| Crystal | System | Theory | Remark | Ni-N distance in the transition state (breaking bond) [Å] | Magnitude of the transition state's imaginary frequency (rigid slab) [cm-1] | Net Bader charge on the adsorbate in the transition state [e] |
|---|---|---|---|---|---|---|
| the reaction Ni(iPr-amd)2* → Ni(iPr-amd)* + iPr-amd* on Ni/Si-terminated NiSi(111) precovered with 2.6 H per nm² | 1.54 nm² cell, iPr-amd: N,N'-diisopropylacetamidinate | rev-vdW-DF2 | the layer rearranges into a higher form than its reference, and a lower one may exist | 2.63 | 38 | -1.52 |